crystal	method	remark	activation barrier from the separately adsorbed reactants [eV]
surface reaction CHCHCHCH* + O* ⟶ CHCHCHC* + OH* on the Ru(0001) slab	r²SCAN+rVV10//rev-vdW-DF2	the same calculation in rev-vdW-DF2 missed its lab check	1.60